HSE06 predicts that C14 Laves phase KNa2 (r2SCAN-optimized geometry) (remark: a lower, magnetic state may exist) has an a-axis ρ₀λ figure of merit in the constant-mean-free-path approximation of 23.3 ×10⁻¹⁶ Ω m², a product of bulk resistivity and electron mean free path for current along c, with constant mean free path of 22.7 ×10⁻¹⁶ Ω m² and a constant-mean-free-path ρλ (harmonic mean over the three principal axes) of 23.1 ×10⁻¹⁶ Ω m².

PBEsol predicts that cubic ZrP (zirconium monophosphide) (No. 225) (r2SCAN-optimized geometry) has a ρ₀λ figure of merit in the constant-mean-free-path approximation of 9.62 ×10⁻¹⁶ Ω m².